HSE06 hybrid DFT gives As replacing O (As_{O}) in beta-Ga2O3 (charge +2, spin 1/2, on the O site with 3 Ga at a mean 1.91 Å, about C1 symmetry, nucleus: Ga with 5 O at 1.91 to 2.07 Å and 1 As at 2.48 Å, 2.48 Å from the atom with the most spin) (remark: this charge is never the stable one; the isotropic part lacks core polarization) a principal ⁶⁹Ga hyperfine value (smallest in size) of 191 MHz, a principal ⁶⁹Ga hyperfine value (middle in size) of 193 MHz and a principal ⁶⁹Ga hyperfine value (largest in size) of 247 MHz.